Simulation summary

According to r2SCAN meta-GGA, CaCoTeO₅ (110) [C2/c] (slab thickness = 10.1 Å) has a surface energy of 0.8 J/m^2. According to r2SCAN+D3(BJ)-ATM+SOC, the (001) facet of scandium titanium antimonide Sc₄TiSb₅ [I4/mmm] (slab thickness = 14.4 Å) (remark: doubtful: it includes the strain energy of another functional's geometry) has a surface energy of 0.7 J/m^2. According to HSE06 hybrid DFT, the (100) surface of LuCuAs2 [P4/nmm] (7.6 Å film) (remark: doubtful: it includes the strain energy of another functional's geometry) has a surface energy of 1.2 J/m^2. At the HISS level, the (010) facet of hafnium titanium germanide Hf₂Ti₃Ge₄ [P2₁/c] (slab thickness = 13.7 Å) (remark: doubtful: it includes the strain energy of another functional's geometry) shows a surface energy of 2.3 J/m^2. According to SG4, the (10-10) surface of MgPb2Se3 [P-3m1] (10.8 Å film) (remark: doubtful: it includes the strain energy of another functional's geometry) has a surface energy of 0.5 J/m^2. At the r2SCAN meta-GGA level, the (101) facet of yttrium germanide Y₃Ge₂ [P4/mbm] (slab thickness = 5.5 Å) shows a surface energy of 1.4 J/m^2. According to r2SCAN meta-GGA, the (100) facet of Ca-Ir-Sn compound CaIrSn [P4/nmm] (slab thickness = 8.8 Å) has a surface energy of 0.9 J/m^2. According to HSE06 hybrid DFT, the (110) facet of Mn-Fe-Co-Pd compound MnFeCoPd [P4mm] (slab thickness = 5.8 Å) (remark: doubtful: it includes the strain energy of another functional's geometry) has a surface energy of 1.3 J/m^2. At the DFT (PBEsol) level, the (110) surface of Ca2HgSn [Fm-3m] (13.3 Å film) shows a surface energy of 0.7 J/m^2. According to HSE06 hybrid DFT, the (101) facet of Ni-Au-Sn compound NiAuSn₄ [P4/mmm] (slab thickness = 14.9 Å) (remark: doubtful: it includes the strain energy of another functional's geometry) has a surface energy of 0.5 J/m^2. According to r2SCAN+SOC, Cu₂HgGeS₃Se (010) [Cm] (slab thickness = 11.7 Å) (remark: doubtful: it includes the strain energy of another functional's geometry) has a surface energy of 0.5 J/m^2. According to HISS, the (100) facet of Zr-Ag-Al compound Zr₂AgAl₂ [P4/mbm] (slab thickness = 13.2 Å) (remark: doubtful: it includes the strain energy of another functional's geometry) has a surface energy of 2.0 J/m^2. According to DFT (PBEsol), the (110) surface of RhPt4Al5 [P4/m] (9.5 Å film) has a surface energy of 1.9 J/m^2. At the r2SCAN meta-GGA level, the (001) facet of Ti-Au-Ga compound Ti₆AuGa₅ [Immm] (slab thickness = 5.9 Å) shows a surface energy of 1.7 J/m^2. According to PET-OMat-S (machine-learned potential), the (010) facet of zirconium zinc silicide Zr₂ZnSi [Amm2] (slab thickness = 9.5 Å) has a surface energy of 2.0 J/m^2. According to HSE06 hybrid DFT, the (111) facet of Ti-In compound Ti₃In [Pm3̄m] (slab thickness = 7.1 Å) (remark: doubtful: it includes the strain energy of another functional's geometry) has a surface energy of 1.9 J/m^2.